First-principles data

At the r²SCAN with HSE06 band edges level, a Pd substitutional on Al (Pd_Al) in ordered Ga0.125Al0.875N in Cm, #8 (chemically ordered alloy, 2a site, 4 N neighbors, mean bond length 1.90 Å) (remark: such peaks were too low in GaN) shows a free-to-bound emission peak (radiative hole capture, initial q = -1) of 2.22 eV.
According to HSE06 ΔSCF on r²SCAN geometries, an Al–O defect pair (Al_La–O_i) in hexagonal lanthanum oxide (charge -2, atom: O with 6 La at 2.44 to 2.76 Å and 8 O at 2.62 to 3.12 Å, part of the defect) (remark: such values missed their lab check) has an O 1s core-level binding energy shift relative to the average over O sites in the perfect crystal of -1.09 eV.
According to rev-vdW-DF2, Ru(Me-amd)2(CO)2 adsorbed on Ru(10-15) precovered with 5.9 Si per nm² (1.69 nm² cell, Me-amd: N,N'-dimethylacetamidinate) (remark: an adsorbed state may be short-lived) has a longest Ru-N bond length in the adsorbate of 2.16 Å, a longest C-N bond length in the adsorbate of 1.48 Å, a maximum C-C bond length within the adsorbate of 1.51 Å, a longest Ru-C bond length in the adsorbate of 1.99 Å and a longest C-O bond length in the adsorbate of 1.24 Å.
According to r²SCAN+rVV10, a rearranged form of amorphous Ta2O5 with OH, after adsorbing 4.7 HCl per nm² (1.27 nm² cell) (remark: a rebuilt layer, which a real surface needn't reach; one patch of a glass that a learned potential made; the starting surface has a lower form) has an average Bader charge, before surface modification, on surface Ta atoms that receive 1 added Cl of 3.02 e, an avg. Bader partial charge, surface Ta carrying 1 added Cl, after modification of 2.99 e, a mean Ta–O back-bond length before modification, for back bonds that stay intact, surface Ta bonded to 1 of the added Cl of 1.978 Å and a mean Ta–O back-bond length after modification, intact back bonds of surface Ta bonded to 1 added Cl of 1.991 Å.
At the RPBE//r²SCAN+rVV10 level, the reaction O-BEt2* + NH3 → O-BEt(NH2)* + C2H6 (co-reactant's ligand exchange; following O-H* + BEt3 → O-BEt2* + C2H6; the grafted B is bonded to one O of the surface) on α-cristobalite SiO2(101) with a single-silanol density of 4.9 nm⁻² (lateral cell size 1.63 nm²) (remark: r2SCAN+rVV10 missed its lab check on barriers) shows an E(TS) − E(adsorbed reactants) of 1.54 eV, a ΔETS (vs. separated reactants) of 1.18 eV and a reverse barrier height measured from the adsorbed product state of 2.23 eV.
At the r²SCAN level, an O atom (bonded to 2 Ga and 1 Zn; 2.46 Å from the defect) at an O vacancy with one H 3.9 Å away (charge -1; as H on metal; the missing O was bonded to 1 Ga and 3 Zn; the metals nearest to the vacant site are Zn at 1.5 Å, Zn at 1.6 Å, Zn at 1.8 Å, Zn at 2.0 Å and Zn at 3.3 Å) in non-crystalline Ga-Zn oxide of metal composition Ga:Zn = 1:2 (remark: not checked against measurements; a learned potential made the glass; metals trap two of the electrons, and in HSE06 such forms are almost never as stable as charge +1; without the cell's charged background, about 0.2 eV higher per unit of positive charge; with the core hole its sign may differ) shows an initial-state contribution to the O 1s binding energy shift from the average over O atoms in the defect-free film of 0.00 eV and an initial-state O 1s core-level binding energy shift relative to the same atom in the defect-free structure of -0.09 eV.
According to GGA-PBEsol, the band of the Hf-O stretch of OH bonded to Hf (one mode per cell) at the reacting site after the step O-H* + RuCp2 → O-Ru(C5H5)* + CpH on OH-covered monoclinic HfO2(-111) (2.3 terminal OH nm⁻², 2.3 bridging OH nm⁻²) (A_cell = 1.3 nm²) (remark: such values missed their lab check in r2SCAN+rVV10; the product may have lower forms; less sure, as it couples to atoms that were held) has a harm. freq. of 530 1/cm.
According to r²SCAN, Al at the Σ5 (210)[001] symmetric tilt grain boundary in bcc W (1.11 solute atoms per nm²) (remark: this method missed its lab check) has a segregation energy at the most favorable segregation site, referenced to the lowest-energy bulk W site (negative means segregation is favorable) of -0.91 eV.
At the RPBE//rev-vdW-DF2 level, CH3CH2CH2C(ads) → CH3CH2CHC(ads) + H(ads) on Al-terminated Ni2Al3(10-11) (remark: not checked against measurements) shows a reaction energy with each species adsorbed separately of 0.36 eV.
At the r²SCAN-D4//ωB97X-D3(BJ) level, the gas-phase abstraction Al(CH3CH(CH3)O)(CH3)2 + O → Al(CH3CH(CH3)O)(CH2)(CH3) + OH (remark: the same calculation in ωB97M-V missed its lab check on activation energies; the saddle lies below the separated products) shows an enthalpy barrier at 298 K with respect to the free reactants on the triplet potential energy surface of -153.6 kJ/mol.
At the GGA-PBEsol level, diffusion of the pair of substitutional Pt and a vacancy on Ni sites along the Σ5 (310)[001] symmetric tilt grain boundary in CsCl-type NiAl (remark: not checked against measurements; a path might leave an antisite behind; a lower path may exist) shows an Em along [1-30] of 2.89 eV, a lowest activation energy for migration along the boundary minus that in the bulk of -1.20 eV and a migration barrier in the easiest direction minus the bulk's, plus the segregation energy of -1.73 eV.
At the LAK on r²SCAN geometries level, an O atom (bonded to 2 In and 2 Zn; 2.92 Å from the defect) at an O vacancy with one H 2.6 Å away (charge -1; as H on metal; the missing O was bonded to 1 In, 1 Ga and 2 Zn; the metals nearest to the vacant site are Ga at 1.6 Å, In at 1.7 Å, Zn at 2.2 Å, Zn at 2.3 Å and Zn at 3.6 Å) in amorphous In-Ga-Zn oxide (In:Ga:Zn = 2:1:1) (remark: such values missed their lab check; a learned potential made the glass; metals trap two of the electrons, and in HSE06 such forms are almost never as stable as charge +1) shows a ¹⁷O C_Q of 2.33 MHz.
According to PBEsol on HSE06 geometries, a Sn–vacancy defect pair (Sn_Ga–V_Ga) in zinc-blende gallium arsenide (charge 0, spin 1, about Cs symmetry, nucleus: Ga with 4 As at 2.44 to 2.47 Å, 2.44 Å from the atom with the most spin) (remark: probably depends on the cell's size) has a site spin magnetisation (Voronoi-cell integration) of 0.009 electrons.
At the PBEsol ΔSCF on r²SCAN+rVV10 geometries level, a surface In atom (bonded to 3 As, and to F of the adsorbate; 0.5 Å below the adsorbate-free surface's top heavy atom) beside reacted SF6 (split into F3S (with no bond to the surface), F (on In), F (on As) and F (on Ga)) on bare, unpassivated (110) In0.5Ga0.5As (adsorbed at an areal density of 0.69/nm²) (remark: its lab check passed, but had no case like this; the alloy is an ordered stand-in; its calibration, in a metal, may not carry over; other products may be lower) shows an In 3d5/2 binding energy (referenced to the vacuum level of the adsorbate-free surface, calibrated to one measured line) of 449.20 eV.
According to DD-r²SCAN, an As–Cl defect pair (As_Si–Cl_i) in c-silicon (μ_tot(q = +1) = 1 μB, μ_tot(q = 0) = 0 μB, q = 0 in a metastable atomic configuration) (remark: one charge is never the lowest (negative U); such values missed their lab check) has a classical (Franck-Condon) emission energy for radiative electron capture at charge +1 of 0.15 eV, a vertical photoionisation energy for electron release from charge state 0 of 0.65 eV, a vertical emission energy for radiative hole capture at charge state 0 of 0.50 eV and a vertical photoionization energy for hole emission from charge state +1 of 1.00 eV.
At the r²SCAN level, an Al–Si defect pair (Al_Si–Si_C) in 4H-silicon carbide in P6_3mc, #186 (on the quasi-cubic site of C and the quasi-cubic site of Si, net spin 0 μB at charge +1 and 1 μB at charge 0) shows a configuration-coordinate difference ΔQ between the q = +1 and q = 0 equilibrium geometries of 1.55 amu^½ Å and a largest shift in atomic position between the relaxed +1 and 0 charge states of 0.23 Å.